clean InP(110), Cl atom (bonded to In of the surface) of reacted HCl (split into Cl (on In) and H (on P)), 0.68 nm⁻² coverage by r2SCAN+rVV10 (remark: other products may be lower) → bond length Cl-In (to the surface) 2.42 Å, height above the adsorbate-free surface's top heavy atom 1.4 Å
monoclinic HfO2 (P21/c), Sr on Hf's site, net spin 0 μB at charge 0 and 1 μB at charge -1, in a metastable form at charge -1 by DD-r2SCAN (remark: one charge is never the lowest (negative U); one vibration describes it poorly; such values missed their lab check) → effective phonon energy (charge 0, along the 0/-1 configuration coordinate) 72 meV, Huang Rhys factor (charge -1, from the geometry of charge 0) 99, effective phonon energy (charge -1, along the 0/-1 configuration coordinate) 42 meV
anti-aligned HfSe2 bilayer in the AbC AcB registry, under a normal load of 8 GPa, stacking sequence read from the bottom, uppercase = anion by optB86b-vdW (remark: not checked against measurements; sensitive to the choice of valence shells) → interlayer spacing between the facing atomic planes 2.570 Å
SiO2 in a low-density amorphous state, reaction Si-O + HF → Si-F + H-O of one molecule with one Si-O bond, attack on Si bonded to 4 O, cleaving one typical 1.62 Å bond to O that bridges 2 Si at 125° by PBE0-D3(BJ) on r2SCAN+rVV10 geometries (remark: not checked against measurements; the glass is a bond-switching model) → energy of the molecule beside the bond before it reacts (relative to the free gas and the empty glass) 0.03 eV
t-phase ZrO2 (P42/nmc) doped with 6.25% La (cation-site basis) and 3.12% H (anion-site basis), σ = 0, single SQS configuration, Zr30La2O62H2 by r2SCAN+rVV10 → mean Born effective charge of La 4.19 e, mean Born effective charge of Zr 5.42 e, mean Born effective charge of O -2.73 e, mean Born effective charge of H -0.98 e
the gas-phase dissociative electron attachment e⁻ + MoO2EtCl → MoO2Et + Cl⁻ by CCSD(T)//ωB97X-D3(BJ) (remark: not checked against measurements; some of this molecule's thresholds have a large triples correction) → thermochemical threshold energy at 0 K 0.80 eV
bare Cu(111), triethylaluminium adsorbed, 0.88 nm² cell, gas at 10 Pa by transition-state theory on r2SCAN+rVV10 (remark: crowded by its periodic images) → log10 of the equilibrium fractional coverage by the intact molecule, ignoring reactions (250 °C) -0.6
amorphous Ga2O3, Ga atom (bonded to 4 O; 3.61 Å from the defect) at an O vacancy holding one H (charge -1; as H on metal; the missing O was bonded to 3 Ga; nearest metals Ga at 1.8 Å, Ga at 1.9 Å, Ga at 2.4 Å, Ga at 3.3 Å and Ga at 3.6 Å) by HSE06 on r2SCAN geometries (remark: such values missed their lab check; a learned potential made the glass; metals trap two of the electrons, and in HSE06 such forms are almost never as stable as charge +1) → quadrupole coupling C_Q of ⁷¹Ga -22.3 MHz